r²SCAN predicts that Mn2FeZnC (P4/mmm) has a partial DOS of Mn 3d states at E_F per eV and Mn atom of 0.35, a partial DOS of Fe 3d states at E_F per eV and Fe atom of 0.59, a partial DOS of Zn 3d states at E_F per eV and Zn atom of 0.008 and a partial DOS of C 2p states at E_F per eV and C atom of 0.13.